Relaxed structures from a DFT study of P at the coincidence interface of Mo(110) with two sheets of graphene

They can include metastable forms and reference structures, such as a clean host or a free molecule. Learned potentials proposed many of the starting structures, and made any amorphous part.

A slab (C88Mo96P), relaxed in r2SCAN+rVV10 with the first 60 atoms held:
185
Lattice="1.8149 10.2666 0 -9.9819 5.1333 0 0 0 30.06" pbc="T T F"
C -5.473 10.73 9.573
C -4.086 11.024 9.614
C -4.894 8.398 9.722
C -5.863 9.403 9.737
C -6.438 11.729 9.739
C -3.52 8.694 9.757
C -3.122 10.023 9.778
C -3.699 12.345 9.825
C -6.036 13.057 9.795
C -4.665 13.352 9.801
C -5.284 7.086 10
C -2.564 7.698 10.038
C -6.088 4.4 10.061
C -4.325 6.07 10.112
C -2.96 6.374 10.145
C -7.204 9.109 10.107
C -1.772 10.313 10.148
C -7.791 11.437 10.077
C -6.99 14.052 10.092
C -4.173 2.376 10.19
C -4.732 4.732 10.185
C -8.411 5.111 10.191
C -7.046 5.419 10.156
C -6.639 6.76 10.165
C 1.209 7.289 10.248
C -1.184 7.99 10.241
C -8.188 10.099 10.226
C -3.769 3.719 10.337
C -2.386 4.034 10.342
C 0.403 4.657 10.347
C -1.989 5.363 10.343
C -0.193 6.996 10.321
C -8.987 7.451 10.337
C -7.604 7.77 10.289
C -0.783 9.33 10.274
C -1.373 11.651 10.318
C -8.371 13.76 10.276
C -1.795 1.696 10.385
C 0.005 3.324 10.447
C -0.593 5.658 10.414
C -9.383 6.122 10.379
C 0.618 9.624 10.358
C -0.797 0.695 10.466
C -1.396 3.029 10.454
Mo -7.962 4.524 12.526
Mo -5.227 4.489 12.514
Mo -3.43 7.044 12.519
Mo -6.158 7.075 12.505
Mo -7.042 9.609 12.515
Mo -7.939 12.18 12.54
Mo -2.529 12.222 12.537
Mo -1.604 1.899 12.626
Mo -2.489 4.467 12.597
Mo 0.206 4.518 12.61
Mo -8.897 7.095 12.6
Mo -0.707 7.073 12.592
Mo -4.327 9.641 12.594
Mo -1.64 9.649 12.56
Mo 1.114 9.608 12.603
Mo -5.235 12.199 12.588
P -3.59 10.015 4.36
C -4.399 9.854 6.083
C -2.925 10.198 6.141
C -5.363 10.898 6.368
C -4.771 8.523 6.483
C -1.986 9.159 6.505
C -6.721 10.578 6.532
C -4.946 12.206 6.522
C -2.403 7.853 6.65
C -2.574 11.53 6.553
C -3.556 12.514 6.632
C -3.793 7.545 6.665
C -6.129 8.236 6.679
C -7.12 9.244 6.657
C -0.634 9.478 6.692
C -7.696 11.581 6.658
C -7.291 12.909 6.691
C -5.918 13.21 6.683
C -7.332 4.267 6.847
C 0.918 6.139 6.794
C -1.434 6.849 6.832
C -0.06 7.147 6.795
C 0.343 8.473 6.764
C -0.235 10.811 6.808
C -1.227 11.818 6.82
C -8.267 13.915 6.796
C -4.983 3.564 6.869
C -5.96 4.574 6.904
C 0.519 4.816 6.911
C -8.308 5.275 6.938
C -5.557 5.907 6.922
C -4.186 6.227 6.889
C -6.532 6.916 6.884
C -8.477 8.943 6.873
C -7.868 15.239 6.906
C -0.687 0.846 6.955
C -0.277 2.177 7.047
C -2.638 2.874 7.015
C -3.614 3.884 7.001
C -0.854 4.515 7.036
C -3.211 5.217 7.001
C -1.835 5.524 6.985
C -7.904 6.607 6.969
C -8.885 7.614 6.995
C -1.261 3.183 7.077
Mo -6.164 3.215 14.708
Mo -3.447 3.212 14.74
Mo -7.05 5.778 14.701
Mo -4.333 5.789 14.698
Mo -2.513 8.337 14.733
Mo 0.204 8.344 14.741
Mo -7.935 8.355 14.732
Mo -5.224 8.352 14.702
Mo -8.848 10.924 14.735
Mo -6.142 10.928 14.715
Mo -3.435 10.903 14.725
Mo -0.723 10.903 14.747
Mo -7.059 13.487 14.734
Mo -0.7 3.216 14.78
Mo -9.771 5.779 14.768
Mo -1.61 5.783 14.761
Mo -1.616 1.932 16.972
Mo -7.956 4.495 16.957
Mo -5.245 4.502 16.955
Mo -2.526 4.503 16.963
Mo 0.214 4.498 16.97
Mo -8.859 7.061 16.963
Mo -6.141 7.063 16.954
Mo -3.431 7.068 16.955
Mo -0.698 7.061 16.969
Mo -7.048 9.631 16.96
Mo -4.335 9.632 16.953
Mo -1.614 9.628 16.967
Mo 1.109 9.633 16.971
Mo -7.957 12.2 16.964
Mo -5.238 12.198 16.955
Mo -2.525 12.2 16.964
Mo -6.149 3.218 19.192
Mo -3.429 3.216 19.193
Mo -0.702 3.215 19.19
Mo -9.775 5.782 19.191
Mo -7.053 5.782 19.192
Mo -4.333 5.782 19.191
Mo -1.611 5.781 19.19
Mo -7.957 8.348 19.193
Mo -5.238 8.347 19.191
Mo -2.519 8.349 19.189
Mo 0.205 8.348 19.196
Mo -8.866 10.914 19.197
Mo -6.144 10.914 19.19
Mo -3.428 10.916 19.191
Mo -0.706 10.916 19.198
Mo -7.052 13.481 19.19
Mo -1.61 1.931 21.426
Mo -7.961 4.5 21.426
Mo -5.24 4.498 21.426
Mo -2.517 4.497 21.426
Mo 0.205 4.499 21.426
Mo -8.869 7.066 21.427
Mo -6.146 7.065 21.425
Mo -3.425 7.063 21.425
Mo -0.703 7.066 21.427
Mo -7.053 9.63 21.426
Mo -4.331 9.631 21.425
Mo -1.61 9.633 21.427
Mo 1.113 9.631 21.428
Mo -7.961 12.197 21.427
Mo -5.24 12.199 21.425
Mo -2.519 12.2 21.426
Mo -6.148 3.216 23.556
Mo -3.425 3.216 23.554
Mo -0.702 3.215 23.555
Mo -9.777 5.782 23.555
Mo -7.055 5.78 23.555
Mo -4.331 5.783 23.555
Mo -1.61 5.782 23.554
Mo -7.961 8.347 23.554
Mo -5.238 8.348 23.556
Mo -2.519 8.35 23.555
Mo 0.205 8.348 23.554
Mo -8.868 10.914 23.554
Mo -6.145 10.914 23.555
Mo -3.426 10.916 23.555
Mo -0.703 10.916 23.554
Mo -7.053 13.481 23.556

A slab (C88Mo96), relaxed in r2SCAN+rVV10 with the first 60 atoms held:
184
Lattice="1.8149 10.2666 0 -9.9819 5.1333 0 0 0 30.06" pbc="T T F"
C -5.473 10.73 9.573
C -4.086 11.024 9.614
C -4.894 8.398 9.722
C -5.863 9.403 9.737
C -6.438 11.729 9.739
C -3.52 8.694 9.757
C -3.122 10.023 9.778
C -3.699 12.345 9.825
C -6.036 13.057 9.795
C -4.665 13.352 9.801
C -5.284 7.086 10
C -2.564 7.698 10.038
C -6.088 4.4 10.061
C -4.325 6.07 10.112
C -2.96 6.374 10.145
C -7.204 9.109 10.107
C -1.772 10.313 10.148
C -7.791 11.437 10.077
C -6.99 14.052 10.092
C -4.173 2.376 10.19
C -4.732 4.732 10.185
C -8.411 5.111 10.191
C -7.046 5.419 10.156
C -6.639 6.76 10.165
C 1.209 7.289 10.248
C -1.184 7.99 10.241
C -8.188 10.099 10.226
C -3.769 3.719 10.337
C -2.386 4.034 10.342
C 0.403 4.657 10.347
C -1.989 5.363 10.343
C -0.193 6.996 10.321
C -8.987 7.451 10.337
C -7.604 7.77 10.289
C -0.783 9.33 10.274
C -1.373 11.651 10.318
C -8.371 13.76 10.276
C -1.795 1.696 10.385
C 0.005 3.324 10.447
C -0.593 5.658 10.414
C -9.383 6.122 10.379
C 0.618 9.624 10.358
C -0.797 0.695 10.466
C -1.396 3.029 10.454
Mo -7.962 4.524 12.526
Mo -5.227 4.489 12.514
Mo -3.43 7.044 12.519
Mo -6.158 7.075 12.505
Mo -7.042 9.609 12.515
Mo -7.939 12.18 12.54
Mo -2.529 12.222 12.537
Mo -1.604 1.899 12.626
Mo -2.489 4.467 12.597
Mo 0.206 4.518 12.61
Mo -8.897 7.095 12.6
Mo -0.707 7.073 12.592
Mo -4.327 9.641 12.594
Mo -1.64 9.649 12.56
Mo 1.114 9.608 12.603
Mo -5.235 12.199 12.588
C -4.268 9.601 6.501
C -6.624 10.301 6.549
C -5.249 10.609 6.474
C -4.845 11.94 6.519
C -4.671 8.274 6.597
C -1.917 8.904 6.641
C -2.894 9.91 6.56
C -2.493 11.239 6.641
C -7.602 11.308 6.606
C -3.473 12.245 6.622
C -7.199 12.638 6.611
C -5.825 12.945 6.594
C -7.24 4.003 6.726
C 1.011 5.869 6.737
C 0.031 6.875 6.748
C -3.693 7.27 6.702
C -2.319 7.575 6.699
C -6.043 7.97 6.685
C 0.433 8.203 6.723
C -7.023 8.975 6.676
C -0.546 9.21 6.724
C -8.176 13.643 6.718
C -4.889 3.302 6.769
C -5.868 4.308 6.782
C -8.216 5.007 6.828
C -5.466 5.637 6.822
C -4.093 5.945 6.822
C -6.443 6.645 6.807
C -1.342 6.571 6.798
C -8.391 8.671 6.84
C -0.145 10.537 6.821
C -1.126 11.542 6.811
C -7.775 14.969 6.824
C -0.587 0.574 6.906
C -2.541 2.602 6.931
C -3.52 3.608 6.897
C 0.611 4.543 6.859
C -3.117 4.939 6.909
C -1.743 5.245 6.91
C -7.815 6.336 6.879
C -8.792 7.343 6.931
C -0.185 1.902 6.98
C -1.166 2.909 6.997
C -0.762 4.239 6.959
Mo -6.163 3.214 14.708
Mo -3.447 3.212 14.74
Mo -7.05 5.777 14.701
Mo -4.333 5.789 14.698
Mo -2.513 8.336 14.733
Mo 0.204 8.344 14.741
Mo -7.935 8.355 14.732
Mo -5.224 8.352 14.702
Mo -8.848 10.924 14.735
Mo -6.143 10.929 14.714
Mo -3.435 10.903 14.725
Mo -0.723 10.903 14.748
Mo -7.059 13.487 14.734
Mo -0.7 3.216 14.78
Mo -9.772 5.779 14.768
Mo -1.61 5.782 14.761
Mo -1.616 1.932 16.973
Mo -7.956 4.494 16.957
Mo -5.245 4.502 16.956
Mo -2.526 4.503 16.963
Mo 0.214 4.497 16.97
Mo -8.859 7.061 16.963
Mo -6.141 7.063 16.954
Mo -3.431 7.068 16.956
Mo -0.698 7.061 16.97
Mo -7.048 9.631 16.961
Mo -4.335 9.632 16.953
Mo -1.614 9.628 16.967
Mo 1.109 9.633 16.971
Mo -7.957 12.2 16.965
Mo -5.238 12.197 16.955
Mo -2.525 12.2 16.964
Mo -6.149 3.217 19.193
Mo -3.429 3.216 19.194
Mo -0.702 3.215 19.191
Mo -9.775 5.781 19.192
Mo -7.053 5.782 19.192
Mo -4.333 5.782 19.192
Mo -1.611 5.781 19.191
Mo -7.957 8.348 19.193
Mo -5.238 8.346 19.191
Mo -2.519 8.348 19.19
Mo 0.205 8.348 19.197
Mo -8.866 10.914 19.197
Mo -6.144 10.914 19.191
Mo -3.428 10.915 19.192
Mo -0.706 10.915 19.198
Mo -7.052 13.481 19.191
Mo -1.61 1.931 21.427
Mo -7.961 4.5 21.427
Mo -5.24 4.498 21.426
Mo -2.517 4.497 21.427
Mo 0.205 4.499 21.426
Mo -8.869 7.066 21.427
Mo -6.146 7.064 21.426
Mo -3.425 7.063 21.426
Mo -0.703 7.066 21.428
Mo -7.053 9.629 21.426
Mo -4.331 9.631 21.425
Mo -1.61 9.632 21.428
Mo 1.114 9.63 21.428
Mo -7.961 12.197 21.428
Mo -5.24 12.199 21.426
Mo -2.519 12.2 21.427
Mo -6.148 3.215 23.557
Mo -3.425 3.216 23.555
Mo -0.702 3.215 23.556
Mo -9.777 5.782 23.556
Mo -7.055 5.78 23.556
Mo -4.331 5.783 23.556
Mo -1.61 5.781 23.555
Mo -7.961 8.347 23.555
Mo -5.238 8.347 23.557
Mo -2.519 8.349 23.556
Mo 0.205 8.348 23.555
Mo -8.868 10.913 23.554
Mo -6.145 10.914 23.556
Mo -3.426 10.915 23.556
Mo -0.703 10.916 23.555
Mo -7.053 13.48 23.557

A slab (C88Mo96P), relaxed in r2SCAN+rVV10 with the first 60 atoms held:
185
Lattice="1.8149 10.2666 0 -9.9819 5.1333 0 0 0 30.06" pbc="T T F"
C -5.473 10.73 9.573
C -4.086 11.024 9.614
C -4.894 8.398 9.722
C -5.863 9.403 9.737
C -6.438 11.729 9.739
C -3.52 8.694 9.757
C -3.122 10.023 9.778
C -3.699 12.345 9.825
C -6.036 13.057 9.795
C -4.665 13.352 9.801
C -5.284 7.086 10
C -2.564 7.698 10.038
C -6.088 4.4 10.061
C -4.325 6.07 10.112
C -2.96 6.374 10.145
C -7.204 9.109 10.107
C -1.772 10.313 10.148
C -7.791 11.437 10.077
C -6.99 14.052 10.092
C -4.173 2.376 10.19
C -4.732 4.732 10.185
C -8.411 5.111 10.191
C -7.046 5.419 10.156
C -6.639 6.76 10.165
C 1.209 7.289 10.248
C -1.184 7.99 10.241
C -8.188 10.099 10.226
C -3.769 3.719 10.337
C -2.386 4.034 10.342
C 0.403 4.657 10.347
C -1.989 5.363 10.343
C -0.193 6.996 10.321
C -8.987 7.451 10.337
C -7.604 7.77 10.289
C -0.783 9.33 10.274
C -1.373 11.651 10.318
C -8.371 13.76 10.276
C -1.795 1.696 10.385
C 0.005 3.324 10.447
C -0.593 5.658 10.414
C -9.383 6.122 10.379
C 0.618 9.624 10.358
C -0.797 0.695 10.466
C -1.396 3.029 10.454
Mo -7.962 4.524 12.526
Mo -5.227 4.489 12.514
Mo -3.43 7.044 12.519
Mo -6.158 7.075 12.505
Mo -7.042 9.609 12.515
Mo -7.939 12.18 12.54
Mo -2.529 12.222 12.537
Mo -1.604 1.899 12.626
Mo -2.489 4.467 12.597
Mo 0.206 4.518 12.61
Mo -8.897 7.095 12.6
Mo -0.707 7.073 12.592
Mo -4.327 9.641 12.594
Mo -1.64 9.649 12.56
Mo 1.114 9.608 12.603
Mo -5.235 12.199 12.588
P -4.916 10.348 4.347
C -4.387 9.826 6.108
C -5.437 10.899 6.1
C -4.829 8.512 6.49
C -3.016 10.173 6.452
C -6.806 10.556 6.458
C -4.994 12.219 6.468
C -2.06 9.165 6.602
C -2.64 11.487 6.636
C -7.763 11.565 6.599
C -3.636 12.503 6.641
C -7.354 12.901 6.634
C -5.968 13.204 6.649
C -3.854 7.527 6.68
C -2.469 7.83 6.654
C -6.186 8.229 6.669
C -7.183 9.245 6.655
C 0.852 6.127 6.765
C -1.503 6.832 6.801
C -0.124 7.136 6.77
C 0.283 8.461 6.766
C -0.693 9.47 6.76
C -8.32 13.898 6.784
C -5.051 3.552 6.869
C -7.389 4.258 6.854
C -6.021 4.565 6.907
C 0.455 4.803 6.903
C -5.618 5.9 6.925
C -4.249 6.208 6.887
C -6.587 6.913 6.889
C -8.542 8.938 6.892
C -0.297 10.795 6.895
C -1.282 11.793 6.88
C -7.923 15.229 6.936
C -0.734 0.832 7.015
C -2.697 2.856 7.029
C -3.677 3.862 6.998
C -0.921 4.499 7.026
C -3.274 5.195 6.987
C -8.364 5.269 6.962
C -1.901 5.502 6.958
C -7.962 6.601 6.996
C -8.941 7.607 7.031
C -0.333 2.163 7.09
C -1.323 3.167 7.094
Mo -6.163 3.215 14.708
Mo -3.447 3.212 14.74
Mo -7.05 5.778 14.701
Mo -4.333 5.789 14.698
Mo -2.513 8.337 14.733
Mo 0.204 8.344 14.741
Mo -7.935 8.355 14.733
Mo -5.224 8.353 14.702
Mo -8.848 10.924 14.735
Mo -6.142 10.929 14.715
Mo -3.435 10.903 14.725
Mo -0.723 10.904 14.748
Mo -7.059 13.487 14.735
Mo -0.7 3.216 14.78
Mo -9.772 5.779 14.768
Mo -1.61 5.783 14.761
Mo -1.616 1.932 16.972
Mo -7.956 4.495 16.957
Mo -5.245 4.502 16.956
Mo -2.526 4.503 16.963
Mo 0.214 4.498 16.97
Mo -8.859 7.061 16.963
Mo -6.141 7.063 16.954
Mo -3.431 7.068 16.956
Mo -0.698 7.061 16.969
Mo -7.048 9.631 16.96
Mo -4.335 9.632 16.953
Mo -1.614 9.628 16.967
Mo 1.109 9.633 16.971
Mo -7.957 12.2 16.964
Mo -5.238 12.198 16.955
Mo -2.525 12.2 16.964
Mo -6.149 3.218 19.192
Mo -3.429 3.216 19.193
Mo -0.702 3.215 19.19
Mo -9.775 5.782 19.191
Mo -7.053 5.782 19.192
Mo -4.333 5.782 19.192
Mo -1.611 5.781 19.19
Mo -7.957 8.348 19.193
Mo -5.238 8.347 19.191
Mo -2.519 8.349 19.189
Mo 0.205 8.348 19.197
Mo -8.866 10.914 19.197
Mo -6.144 10.914 19.19
Mo -3.428 10.916 19.191
Mo -0.706 10.916 19.198
Mo -7.053 13.481 19.19
Mo -1.61 1.931 21.426
Mo -7.961 4.5 21.426
Mo -5.241 4.498 21.426
Mo -2.518 4.497 21.427
Mo 0.205 4.499 21.426
Mo -8.869 7.066 21.427
Mo -6.146 7.065 21.425
Mo -3.425 7.063 21.426
Mo -0.703 7.066 21.428
Mo -7.053 9.63 21.426
Mo -4.331 9.631 21.425
Mo -1.61 9.633 21.427
Mo 1.113 9.631 21.428
Mo -7.961 12.197 21.427
Mo -5.24 12.199 21.425
Mo -2.519 12.2 21.426
Mo -6.148 3.216 23.557
Mo -3.425 3.216 23.554
Mo -0.702 3.215 23.555
Mo -9.777 5.782 23.555
Mo -7.055 5.78 23.556
Mo -4.331 5.783 23.555
Mo -1.61 5.782 23.555
Mo -7.961 8.347 23.554
Mo -5.239 8.348 23.556
Mo -2.519 8.35 23.556
Mo 0.205 8.348 23.555
Mo -8.869 10.914 23.554
Mo -6.145 10.914 23.555
Mo -3.426 10.916 23.555
Mo -0.703 10.916 23.554
Mo -7.053 13.481 23.556

A slab (C88Mo96), relaxed in r2SCAN+rVV10 with the first 60 atoms held:
184
Lattice="1.8149 10.2666 0 -9.9819 5.1333 0 0 0 30.06" pbc="T T F"
C -5.473 10.73 9.573
C -4.086 11.024 9.614
C -4.894 8.398 9.722
C -5.863 9.403 9.737
C -6.438 11.729 9.739
C -3.52 8.694 9.757
C -3.122 10.023 9.778
C -3.699 12.345 9.825
C -6.036 13.057 9.795
C -4.665 13.352 9.801
C -5.284 7.086 10
C -2.564 7.698 10.038
C -6.088 4.4 10.061
C -4.325 6.07 10.112
C -2.96 6.374 10.145
C -7.204 9.109 10.107
C -1.772 10.313 10.148
C -7.791 11.437 10.077
C -6.99 14.052 10.092
C -4.173 2.376 10.19
C -4.732 4.732 10.185
C -8.411 5.111 10.191
C -7.046 5.419 10.156
C -6.639 6.76 10.165
C 1.209 7.289 10.248
C -1.184 7.99 10.241
C -8.188 10.099 10.226
C -3.769 3.719 10.337
C -2.386 4.034 10.342
C 0.403 4.657 10.347
C -1.989 5.363 10.343
C -0.193 6.996 10.321
C -8.987 7.451 10.337
C -7.604 7.77 10.289
C -0.783 9.33 10.274
C -1.373 11.651 10.318
C -8.371 13.76 10.276
C -1.795 1.696 10.385
C 0.005 3.324 10.447
C -0.593 5.658 10.414
C -9.383 6.122 10.379
C 0.618 9.624 10.358
C -0.797 0.695 10.466
C -1.396 3.029 10.454
Mo -7.962 4.524 12.526
Mo -5.227 4.489 12.514
Mo -3.43 7.044 12.519
Mo -6.158 7.075 12.505
Mo -7.042 9.609 12.515
Mo -7.939 12.18 12.54
Mo -2.529 12.222 12.537
Mo -1.604 1.899 12.626
Mo -2.489 4.467 12.597
Mo 0.206 4.518 12.61
Mo -8.897 7.095 12.6
Mo -0.707 7.073 12.592
Mo -4.327 9.641 12.594
Mo -1.64 9.649 12.56
Mo 1.114 9.608 12.603
Mo -5.235 12.199 12.588
C -4.316 9.854 6.486
C -6.672 10.553 6.538
C -5.297 10.862 6.473
C -4.893 12.192 6.545
C -4.719 8.525 6.57
C -1.964 9.156 6.627
C -2.941 10.163 6.555
C -7.65 11.56 6.602
C -7.247 12.89 6.631
C -5.873 13.196 6.63
C 0.962 6.12 6.719
C -0.016 7.127 6.728
C -3.74 7.521 6.671
C -2.367 7.826 6.668
C -6.092 8.221 6.666
C 0.385 8.456 6.725
C -7.072 9.227 6.657
C -0.593 9.463 6.729
C -2.541 11.49 6.662
C -3.521 12.496 6.654
C -8.223 13.895 6.741
C -4.938 3.553 6.803
C -7.288 4.254 6.769
C -5.915 4.56 6.815
C 0.562 4.795 6.84
C -5.513 5.89 6.829
C -4.141 6.197 6.808
C -1.39 6.822 6.768
C -6.491 6.898 6.807
C -8.439 8.923 6.828
C -0.194 10.788 6.845
C -1.175 11.794 6.838
C -0.635 0.825 6.938
C -3.568 3.86 6.916
C -0.81 4.491 6.948
C -3.164 5.191 6.902
C -8.264 5.259 6.867
C -1.79 5.497 6.89
C -7.862 6.589 6.898
C -8.84 7.596 6.94
C -7.823 15.22 6.861
C -0.232 2.155 7.001
C -2.589 2.854 6.954
C -1.213 3.161 7.008
Mo -6.164 3.214 14.707
Mo -3.448 3.211 14.74
Mo -7.05 5.777 14.701
Mo -4.333 5.789 14.697
Mo -2.514 8.336 14.733
Mo 0.204 8.344 14.741
Mo -7.936 8.355 14.732
Mo -5.224 8.352 14.702
Mo -8.848 10.924 14.735
Mo -6.143 10.928 14.714
Mo -3.435 10.903 14.724
Mo -0.724 10.903 14.747
Mo -7.06 13.487 14.734
Mo -0.7 3.216 14.78
Mo -9.772 5.779 14.768
Mo -1.611 5.782 14.76
Mo -1.617 1.931 16.972
Mo -7.957 4.494 16.957
Mo -5.246 4.501 16.955
Mo -2.527 4.503 16.962
Mo 0.213 4.497 16.969
Mo -8.86 7.061 16.963
Mo -6.142 7.062 16.954
Mo -3.432 7.068 16.955
Mo -0.699 7.06 16.969
Mo -7.049 9.63 16.96
Mo -4.336 9.631 16.953
Mo -1.615 9.628 16.966
Mo 1.108 9.633 16.971
Mo -7.958 12.2 16.964
Mo -5.239 12.197 16.954
Mo -2.526 12.199 16.964
Mo -6.15 3.217 19.192
Mo -3.43 3.215 19.193
Mo -0.703 3.214 19.19
Mo -9.776 5.781 19.191
Mo -7.054 5.781 19.191
Mo -4.334 5.781 19.191
Mo -1.612 5.781 19.19
Mo -7.958 8.347 19.192
Mo -5.239 8.346 19.19
Mo -2.521 8.348 19.189
Mo 0.204 8.347 19.196
Mo -8.867 10.913 19.196
Mo -6.145 10.913 19.19
Mo -3.429 10.915 19.191
Mo -0.707 10.915 19.197
Mo -7.054 13.48 19.19
Mo -1.611 1.93 21.425
Mo -7.963 4.499 21.426
Mo -5.242 4.497 21.425
Mo -2.519 4.496 21.426
Mo 0.204 4.498 21.425
Mo -8.871 7.065 21.426
Mo -6.147 7.064 21.425
Mo -3.427 7.062 21.425
Mo -0.705 7.065 21.427
Mo -7.055 9.629 21.425
Mo -4.333 9.63 21.424
Mo -1.612 9.632 21.427
Mo 1.112 9.63 21.427
Mo -7.963 12.196 21.427
Mo -5.242 12.198 21.425
Mo -2.52 12.199 21.426
Mo -6.15 3.215 23.556
Mo -3.427 3.215 23.554
Mo -0.704 3.214 23.555
Mo -9.779 5.781 23.554
Mo -7.057 5.779 23.555
Mo -4.333 5.782 23.555
Mo -1.612 5.78 23.554
Mo -7.963 8.346 23.553
Mo -5.24 8.347 23.555
Mo -2.521 8.348 23.555
Mo 0.203 8.347 23.554
Mo -8.87 10.912 23.553
Mo -6.147 10.913 23.554
Mo -3.428 10.915 23.554
Mo -0.705 10.915 23.554
Mo -7.055 13.479 23.555

A slab (C88Mo96P), relaxed in r2SCAN+rVV10 with the first 60 atoms held:
185
Lattice="1.8149 10.2666 0 -9.9819 5.1333 0 0 0 30.06" pbc="T T F"
C -5.473 10.73 9.573
C -4.086 11.024 9.614
C -4.894 8.398 9.722
C -5.863 9.403 9.737
C -6.438 11.729 9.739
C -3.52 8.694 9.757
C -3.122 10.023 9.778
C -3.699 12.345 9.825
C -6.036 13.057 9.795
C -4.665 13.352 9.801
C -5.284 7.086 10
C -2.564 7.698 10.038
C -6.088 4.4 10.061
C -4.325 6.07 10.112
C -2.96 6.374 10.145
C -7.204 9.109 10.107
C -1.772 10.313 10.148
C -7.791 11.437 10.077
C -6.99 14.052 10.092
C -4.173 2.376 10.19
C -4.732 4.732 10.185
C -8.411 5.111 10.191
C -7.046 5.419 10.156
C -6.639 6.76 10.165
C 1.209 7.289 10.248
C -1.184 7.99 10.241
C -8.188 10.099 10.226
C -3.769 3.719 10.337
C -2.386 4.034 10.342
C 0.403 4.657 10.347
C -1.989 5.363 10.343
C -0.193 6.996 10.321
C -8.987 7.451 10.337
C -7.604 7.77 10.289
C -0.783 9.33 10.274
C -1.373 11.651 10.318
C -8.371 13.76 10.276
C -1.795 1.696 10.385
C 0.005 3.324 10.447
C -0.593 5.658 10.414
C -9.383 6.122 10.379
C 0.618 9.624 10.358
C -0.797 0.695 10.466
C -1.396 3.029 10.454
Mo -7.962 4.524 12.526
Mo -5.227 4.489 12.514
Mo -3.43 7.044 12.519
Mo -6.158 7.075 12.505
Mo -7.042 9.609 12.515
Mo -7.939 12.18 12.54
Mo -2.529 12.222 12.537
Mo -1.604 1.899 12.626
Mo -2.489 4.467 12.597
Mo 0.206 4.518 12.61
Mo -8.897 7.095 12.6
Mo -0.707 7.073 12.592
Mo -4.327 9.641 12.594
Mo -1.64 9.649 12.56
Mo 1.114 9.608 12.603
Mo -5.235 12.199 12.588
P -3.638 10.075 4.357
C -4.447 9.913 6.079
C -2.972 10.258 6.138
C -5.41 10.956 6.37
C -4.819 8.581 6.479
C -2.033 9.218 6.5
C -6.768 10.636 6.533
C -4.993 12.264 6.526
C -2.45 7.911 6.641
C -2.622 11.588 6.553
C -3.604 12.572 6.634
C -3.841 7.603 6.658
C -6.177 8.294 6.678
C -7.168 9.302 6.657
C -0.682 9.537 6.691
C -7.743 11.64 6.661
C -7.339 12.967 6.697
C -5.965 13.268 6.69
C -3.089 1.61 6.821
C 0.87 6.197 6.793
C -1.482 6.907 6.825
C -0.108 7.205 6.792
C 0.296 8.532 6.765
C -0.283 10.869 6.809
C -8.314 13.974 6.802
C -5.03 3.623 6.872
C -7.38 4.325 6.855
C -6.007 4.633 6.908
C 0.472 4.874 6.91
C -9.731 5.031 6.913
C -8.356 5.333 6.946
C -5.605 5.965 6.922
C -4.233 6.285 6.884
C -6.58 6.974 6.885
C -8.524 9.002 6.874
C -0.735 0.904 6.959
C -2.685 2.933 7.015
C -3.662 3.942 7.001
C -0.902 4.574 7.033
C -3.258 5.276 6.996
C -1.882 5.582 6.98
C -7.951 6.666 6.973
C -8.932 7.673 6.999
C -0.325 2.235 7.05
C -1.309 3.241 7.077
Mo -6.164 3.215 14.708
Mo -3.447 3.212 14.74
Mo -7.05 5.778 14.701
Mo -4.333 5.789 14.698
Mo -2.513 8.337 14.733
Mo 0.204 8.344 14.741
Mo -7.935 8.355 14.732
Mo -5.224 8.352 14.702
Mo -8.848 10.924 14.735
Mo -6.142 10.928 14.715
Mo -3.435 10.903 14.725
Mo -0.723 10.903 14.747
Mo -7.059 13.487 14.735
Mo -0.7 3.216 14.78
Mo -9.771 5.779 14.768
Mo -1.61 5.783 14.761
Mo -1.616 1.932 16.972
Mo -7.956 4.495 16.957
Mo -5.245 4.502 16.956
Mo -2.526 4.503 16.963
Mo 0.214 4.498 16.97
Mo -8.859 7.061 16.963
Mo -6.141 7.063 16.954
Mo -3.431 7.068 16.955
Mo -0.698 7.061 16.969
Mo -7.048 9.631 16.96
Mo -4.335 9.632 16.953
Mo -1.614 9.628 16.967
Mo 1.109 9.633 16.971
Mo -7.957 12.2 16.965
Mo -5.238 12.198 16.955
Mo -2.525 12.2 16.964
Mo -6.149 3.218 19.192
Mo -3.429 3.216 19.193
Mo -0.702 3.215 19.19
Mo -9.775 5.781 19.191
Mo -7.053 5.782 19.192
Mo -4.333 5.782 19.191
Mo -1.611 5.781 19.19
Mo -7.957 8.348 19.193
Mo -5.238 8.346 19.191
Mo -2.519 8.349 19.189
Mo 0.205 8.348 19.197
Mo -8.866 10.914 19.197
Mo -6.144 10.914 19.191
Mo -3.428 10.916 19.191
Mo -0.706 10.916 19.198
Mo -7.052 13.481 19.19
Mo -1.61 1.931 21.426
Mo -7.961 4.5 21.426
Mo -5.24 4.498 21.426
Mo -2.518 4.497 21.427
Mo 0.205 4.499 21.426
Mo -8.869 7.066 21.427
Mo -6.146 7.065 21.425
Mo -3.425 7.063 21.426
Mo -0.703 7.066 21.428
Mo -7.053 9.63 21.426
Mo -4.331 9.631 21.425
Mo -1.61 9.633 21.427
Mo 1.113 9.631 21.428
Mo -7.961 12.197 21.427
Mo -5.24 12.199 21.425
Mo -2.519 12.2 21.426
Mo -6.148 3.216 23.556
Mo -3.425 3.216 23.554
Mo -0.702 3.215 23.555
Mo -9.777 5.782 23.555
Mo -7.055 5.78 23.556
Mo -4.331 5.783 23.555
Mo -1.61 5.782 23.555
Mo -7.961 8.347 23.554
Mo -5.239 8.348 23.556
Mo -2.519 8.35 23.556
Mo 0.205 8.348 23.555
Mo -8.868 10.914 23.554
Mo -6.145 10.914 23.555
Mo -3.426 10.916 23.555
Mo -0.703 10.916 23.554
Mo -7.053 13.481 23.556
